DFT results

| Compound | Space group | Case | lab value | Method | Result |
|---|---|---|---|---|---|
| ordered CsHg0.5Zn0.5F3 | #166 | - | - | DFT-r2SCAN | ρ 5.94 g/cm³; energy relative to competing phases 11 meV atom⁻¹; energy of cohesion 3.35 eV/atom |
| CrK4Se2Cl3 | #194 | - | - | r2SCAN+rVV10 | ρ 2.96 g/cm³; energy relative to competing phases 53 meV atom⁻¹; energy of cohesion 3.45 eV/atom |
| AlKRb2F6 | #87 | - | - | DFT-PBE | heat of formation -3.16 eV/atom |
| EuScAl2O6 | Pmc21 | - | - | DFT-r2SCAN | mean atomic volume 9.9 Å^3/atom |
| Mn2LiGe | #225 | - | - | DFT-r2SCAN | heat of formation -0.17 eV/atom |
| hexagonal lithium peroxide | - | - | density = 2.31 g/cm³ | r2SCAN+rVV10 | ρ 2.42 g/cm³; energy relative to competing phases -45 meV atom⁻¹; energy of cohesion 3.80 eV/atom |
| Ga3MnZr5 | #193 | - | - | DFT-r2SCAN | magnetic moment 0.00 μB per atom |
| PtZnO3 | #148 | - | - | DFT-r2SCAN | ρ 9.44 g/cm³; energy relative to competing phases 39 meV atom⁻¹; energy of cohesion 4.15 eV/atom |
| TaKCs2S4 | #121 | - | - | DFT-PBE | magnetic moment 0.00 μB per atom |
| β-tetraphosphorus pentasulfide | - | gap: HSE06, wavelength: 589, thickness: 500 | - | r2SCAN+D4 | calculated Kane energy parameter of the lowest vertical band-to-band transition 0.24 eV |
| LuSF | #166 | - | - | DFT-PBE | magnetic moment 0.00 μB per atom |
| Ni6Ga2Al5 | P4/mmm | - | - | DFT-r2SCAN | mean atomic volume 12.4 Å^3/atom |
| RbGeF3 | #161 | - | - | DFT-HSE06 | calculated E_g 5.71 eV |
| LaYGe3 | C2221 | compare: mixture | - | DFT-PBEsol | V_PBEsol 23.49 Å^3/atom; formation energy calculated with the PBEsol functional -0.796 eV/atom |
| rocksalt rubidium iodide | - | - | - | DFT-PBE | magnetic moment 0.00 μB per atom |
| Ca5Ge3 | #140 | - | - | DFT-r2SCAN | magnetic moment 0.00 μB per atom |
| P-gold(I) bromide | - | - | - | DFT-HSE06 | calculated E_g 2.59 eV |
| GaCr3C | #221 | - | - | DFT-r2SCAN | heat of formation 0.00 eV/atom |
| Sm(OH)S·2H2O | Cm | - | - | vdW-DF-cx | ρ 3.47 g/cm³ |
| Be2K3P2F | #139 | - | - | r2SCAN+rVV10 | shear modulus of elasticity 22.8 GPa; Young's modulus 57.5 GPa |
| breathing pyrochlore Cr4InLiO8 | - | - | - | DFT-r2SCAN | mean atomic volume 10.7 Å^3/atom |
| CaFeNi2B2 | P6/mmm | - | - | DFT-r2SCAN | mean atomic volume 11.1 Å^3/atom |
| Sr2U2O7 | Pm | - | - | r2SCAN+U | mean atomic volume 15.9 Å^3/atom |
| Ba2TiSnS6 | P-3m1 | - | - | DFT-HSE06 | calculated lowest direct bandgap 1.51 eV |